Computed values

[r²SCAN] AuCu3-type Ga3Lu: net magnetic moment μ = 0.0 μB/atom
[r²SCAN] NbZnB in Cmcm: net magnetic moment μ = 0.0 μB/atom
[r²SCAN] CaIrSi in P213: net magnetic moment μ = 0.0 μB/atom
[r²SCAN] cubic Ga4V in Im-3m, no. 229: net magnetic moment μ = 0.2 μB/atom
[r²SCAN+rVV10] Si2Se3F2 in Pmn21: net magnetic moment μ = 0.0 μB/atom
[r²SCAN] tetragonal FeGe2 in I4/mcm, no. 140: net magnetic moment μ = 0.0 μB/atom
[GGA-PBEsol] hexagonal Zr2CsTe3 in P-6m2, no. 187: net magnetic moment μ = 0.0 μB/atom
[optB86b-vdW] triclinic GaTl5S4 in P-1, no. 2: net magnetic moment μ = 0.0 μB/atom
[r²SCAN] trigonal ZnCuS2 in P3m1, no. 156: net magnetic moment μ = 0.0 μB/atom
[r²SCAN] B1 ThSb: net magnetic moment μ = 0.0 μB/atom
[rev-vdW-DF2] CdI2-type MgI2 in P-3m1, no. 164: net magnetic moment μ = 0.0 μB/atom
[r²SCAN] L10 HgPd: net magnetic moment μ = 0.0 μB/atom
[r²SCAN+D4] monoclinic ZrNF in P2_1/c, no. 14: net magnetic moment μ = 0.0 μB/atom
[r²SCAN+rVV10] cubic Al5Ga3 in Im-3m, no. 229: net magnetic moment μ = 0.0 μB/atom
[r²SCAN+rVV10] tetragonal ZnCa2O2Cl2 in I4/mmm, no. 139: net magnetic moment μ = 0.0 μB/atom
[r²SCAN+rVV10] Zr3S4 in I4/mmm: net magnetic moment μ = 0.0 μB/atom